[DFT-PBE] ordered Mg0.5Zn0.5Al2O4 (F-43m), (001) biaxial strain, ε = +2.4%: energy relative to the unstrained cell = 8.195 meV/atom, mean in-plane stress, positive in tension = 5.644 GPa
[PET-MAD-S 1.6 (machine-learned potential)] ordered AlP0.5As0.5 (P-4m2), +2.4% biaxial strain in (001), no Poisson relaxation: energy relative to the unstrained cell = 12.38 meV/atom, mean in-plane stress, positive in tension = 3.622 GPa